First-principles data

When VTa2NbO8 [Cmmm] (-3% biaxial strain in the (010) plane, other dimensions held) is calculated with CHGNet 0.3.0 (machine-learned potential), the energy difference ΔE with respect to the unstrained lattice is 35.20 meV/atom and the mean in-plane stress σ<sub>∥</sub> (positive = tensile) is -17.41 GPa.
We ran SevenNet-l3i5 (machine-learned potential) on ordered Ge<sub>0.7</sub>Si<sub>0.3</sub> [R3m] (-0.5% (11-20) biaxial strain) and found that its energy difference ΔE with respect to the unstrained lattice is 0.458 meV/atom and its mean in-plane stress σ<sub>∥</sub> (positive = tensile) is -0.647 GPa.